crystal  symmetry  system  functional  remark  result
monoclinic hafnium dioxide  P2_1/c, no. 14  Si_Hf–Lu_Hf complex, charge 0, spin 1/2, about C1 symmetry, nucleus: Hf with 7 O at 2.02 to 2.27 Å, 2.12 Å from the atom with the most spin  PBEsol on HSE06 geometries  a lower, rearranged state exists  net spin on the atom (in its Voronoi cell) -0.010 electrons
4H-silicon carbide  P6_3mc, no. 186  substitutional vanadium on the Si site complexed with substitutional As on the Si site, 4H polytype, charge +1, spin 1/2, on the hexagonal site of Si and the quasi-cubic site of Si, about Cs symmetry, nucleus: Si with 4 C at 1.87 to 1.89 Å, 3.11 Å from the atom with the most spin, mean of 2 alike  DFT-HSE06  -  net spin on the atom (in its Voronoi cell) 0.004 electrons; net s spin on the atom (in its PAW sphere) 0.001 electrons; net p spin on the atom (in its PAW sphere) 0.002 electrons